First-principles data

Compound, Symmetry, System, Theory, Volume [Å³ per atom]
W₄Ir₂PtAg, Pmm2, "biaxial ε∥ = +1%, (001) plane", PET-MAD-S 1.6 (machine-learned potential), 15.4